| Compound | Symmetry | System | Functional | Remark | Result | experiment |
|---|---|---|---|---|---|---|
| KRbCl2F2 | Cmcm | - | mBEEF | - | E_mix (ref. RbClF and KClF, both I4/mmm) 6.235 meV/atom | - |
| In2AlGaTe4 | C2 | - | vdW-DF2 | doubtful: this method may have relaxed the cell to another structure than the given one | E_form -0.40 eV/atom | - |
| trigonal Mg2SrS3 | P-3m1 | - | DFT (LDA) | - | reciprocal of the direction-averaged inverse hole effective mass 0.446 m0 | - |
| ZnTe | P42/mnm | - | SOGGA11 | - | orientationally averaged electronic relative permittivity εr,∞ 6.877; n∞ (orientational average) 2.622 | ZnTe (cubic, point group -43m, F-43m): refractive index 3.01 (single crystal, at 616 nm); ZnTe (sphalerite, F-43m): electronic permittivity 7.28 |
| tetragonal MgAl2Se4 | I-4 | - | SOGGA | - | reciprocal of the direction-averaged inverse hole effective mass 0.957 m0; Hill shear modulus 18.42 GPa; Young's modulus E in the Hill approximation 47.20 GPa; C11 52.06 GPa; C12 22.42 GPa | - |
| monoclinic ZrTiPSe2 | P2/m | - | HSE06+D3(BJ) | - | computed bandgap 0.00 eV | - |
| tetragonal MgZnSn2As4 | I-4 | - | DFT (r2SCAN) | - | effective mass of electrons 0.05 m0 | - |
| orthorhombic TaAg2 | Cmcm | - | r2SCAN+SOC | - | E_form 0.45 eV/atom | - |
| tetragonal NaTbO2 | I41/amd | -0.5% biaxial strain parallel to (001) | PBEsol+U | - | magnetization M 1.50 μ_B/atom | - |
| SnZn4SSe4 | R3m | - | hybrid DFT (HSE06) | - | computed bandgap 0.84 eV | - |
| Al4Si4AsP3 | Cm | - | SOGGA | doubtful | effective mass of electrons 0.32 m0 | - |
| trigonal NbPt3S8 | P-3m1 | - | BEEF-vdW | doubtful: it relaxed to a cell whose proportions differ from the given one's by over 8% | C33 15.90 GPa; C44 3.60 GPa; isotropic Poisson ratio (VRH) 0.299 | - |
| GaAsO3 | R3m | - | HLE16 | - | orientationally averaged electronic relative permittivity εr,∞ 3.444; n∞ (orientational average) 1.856; birefringence Δn (ne − no) -0.068 | - |
| triclinic Hf4Pt4ZnHg3 | P-1 | - | DFT (PBEsol) | - | volume 18.0 Å3/atom | - |
| tetragonal BaCu2SiS4 | I-42m | - | PBEsol+D3(BJ) | - | E_form -1.10 eV/atom | - |
| monoclinic Sr2MgIn3 | Cm | - | MACE-MPA-0 (machine-learned potential) | - | frequency of the lowest Γ-point optical mode (negative values denote imaginary frequencies) 56.44 1/cm | - |